Calculated properties

- tungsten niobium carbide WNb3C3 in #160: DFT-r2SCAN resistivity at 300 K 41.8 μΩ cm
- Mg2GeO4 in Imma: DFT-PBEsol elastic Debye temperature 645.1 K
- nickel platinum fluoride NiPtF6 in #148, -0.75% biaxial strain in the (10-10) plane: DFT-HSE06 lowest optical phonon at the zone centre (negative if imaginary) 139.4 cm⁻¹
- Zn6TeS4Se in #8: PET-OMAD-S+D3(BJ) (machine-learned potential) formation energy -0.71 eV/atom
- BaMg4Ge2Si in #123: DFT-r2SCAN formation energy -0.43 eV/atom
- BaGa2Sb in P4mm: PET-OMat-S (machine-learned potential) (remark: without LO-TO splitting) highest zone-center phonon 161 cm-1
- W4CuAgAl6 in C2/m: DFT-r2SCAN (remark: without LO-TO splitting) highest zone-center phonon 374 cm-1
- lanthanum copper telluride LaCuTe in #187, on the lattice of LaPdTe: AM05+SOC density of states within about 0.2 eV of the Fermi level 0.248 states/eV per atom, mean Fermi velocity 3.371 10⁵ m/s
- cobalt germanide CoGe2 in #58: DFT-PBEsol volume 14.8 Å³/atom
- Cu3O in P-31m, at 6 GPa: vdW-DF-C09 volume 10.3 Å³/atom
- B19 MoRh in #51: DFT (LDA) theoretical band gap 0.00 eV [experimental value: MoRh (phase not stated): band gap 0 eV (a metal, no gap)]
- Mg2SiTe4 in #121: DFT-PBEsol lowest optical phonon at the zone centre (negative if imaginary) 42.89 cm⁻¹, mean electronic relative permittivity 6.765, long-wavelength refractive index (mean over directions) 2.601, birefringence (extraordinary less ordinary index) -0.017
- RuPt2Li in P4/mmm, on the lattice of RuPt2Au: WC density of states within about 0.2 eV of the Fermi level 0.908 states/eV per atom, mean Fermi velocity 3.976 10⁵ m/s
- Li2CdCl2Br2 in #65: DFT-PBEsol bulk modulus 25 GPa
- Cd3In3P3Se2S in #8: DFT-PBEsol highest zone-centre vibration of the computed cell 338.8 cm⁻¹, energy of mixing from CdInPS and CdInPSe in the R3m structure -0.150 meV/atom
- Cd4SiGeO8 in #216: HLE16 mean electronic relative permittivity 3.600, long-wavelength refractive index (mean over directions) 1.897, birefringence (extraordinary less ordinary index) 0.000